Calculated properties

DFT-PBEsol gives P substituting for S in CdHgSTe (space group R3m) (1 in 7) a unit-cell edge length a of 4.340 angstrom, a unit-cell edge length c of 21.60 angstrom, an average of the 4 shortest interatomic distances from the doping site of 2.476 angstrom and a volume change per atom of -0.556 %.
DFT-PBEsol gives F at the O position (site 4 of 8) in monoclinic GeO8Si2Sn (space group Pm, monoclinic) (12.5% F-doped) a calculated width of the largest electronic gap close to EF of 0.960 eV and a calculated energy of the lowest unoccupied state relative to the highest occupied state of 0.000 eV.
DFT-r2SCAN gives a neutral N vacancy (site 2 of 2) in orthorhombic MgSiN2 (space group Pna21) (32-atom cell) a net spin magnetisation per cell of 1 μ_B and a largest on-site spin moment of 0.155 μ_B.
vdW-DF-cx predicts that a two-dimensional (2D) nanosheet of trigonal vanadium selenide VSe2 (space group P-3m1, trigonal) (layer count 1) has a density of states within about 0.2 eV of the Fermi energy of 0.640 states/eV per atom, a spin polarisation near the Fermi level of -15.24 % and a largest on-site spin moment of 0.445 μ_B.